DFT results

monoclinic (P21/c) Hf0.5Zr0.5O2 with S on 6.25% of the anion sites, stress-free, one quasi-random Hf16Zr16O60S4 cell | r2SCAN+rVV10 | effective coordination number of S 3.8 | average bond distance of S to its bonded neighbors 2.576 angstrom